Within GGA-PBEsol, Se substituting for P (site 4 of 4) in Zr7P4 [P-1] (1 in 16) is found to have an electronic DOS in a window of about ±0.4 eV centered on the Fermi energy of 0.676 states/eV per atom. Within r²SCAN, a neutral V(Cl) center (5-fold site) in TaRb2SCl5 [I4mm] (36-site supercell) is found to have a mean outward displacement of first-shell atoms from the defect site of 0.083 Å and a maximum host-atom displacement of 0.306 Å. Within PET-MAD-S 1.6 (machine-learned potential), LuY3Si4 [Cm] is found to have an E_form of -0.9 eV/atom. Within HSE06+D3(BJ), In3GaSe3S [Cm] is found to have a theoretical energy gap of 1.1 eV. Within HSE06+D3, ZrS2I2 [P-1] is found to have an average volume per atom of 32 Å3/atom. Within SOGGA, Si4C3Sn [R3m] is found to have an electronic DOS in a window of about ±0.2 eV centered on the Fermi energy of 0.124 states/eV per atom. Within LDA, the Sc4STe5(010) surface [C2/m] (d_slab = 7.8 Å) is found to have an IP of 4.9 eV. Within GGA-PBEsol, a neutral Ir vacancy in Sc2IrPt [Cmmm] (32-atom cell, from the pure elements) is found to have a formation enthalpy of 1.6 eV. Within LDA+U, the (0001) surface of AmCl3 [P63/m] (8.2 Å film) is found to have a net spin moment of 1.5 μB/atom. A Ba(Rb) center (site 2 of 2) in Rb4CsBr5 [Immm] (1 out of 12) was studied in LDA, where its substitution energy E_sub equals 0.7 eV. the In2BaTe4(101) surface [P4/nbm] (d_slab = 5.4 Å) was studied in r²SCAN, where its electron affinity χ equals 3.5 eV. Within rVV10, a nanosheet of P2S3 [Pmn2_1] (4L) is found to have an IP of 6.1 eV. Fe9AlSi6 [P1] (middle dopant pair) was studied in r²SCAN, where its closest separation of the Al atom pair equals 3.050 Å. Within PET-OMat-S+D3(BJ) (machine-learned potential), Sr2BiSbV2O10 [P1] is found to have an incompressibility of 39 GPa. Within LDA, a neutral V(Cu) center (site 3 of 3) in Cu3Ni [C2/m] (32-site supercell) is found to have an electronic DOS in a window of about ±0.4 eV centered on the Fermi energy of 0.570 states/eV per atom. An Y(Ta) center (site 1 of 2) in 6R-TaSe2 (1 out of 8) was studied in r2SCAN+SOC (remark: doubtful: the cells may differ in a second way, such as a distortion that only some of them made, so their differences needn't come from the stated change), where its electronic DOS in a window of about ±0.4 eV centered on the Fermi energy equals 0.418 states/eV per atom.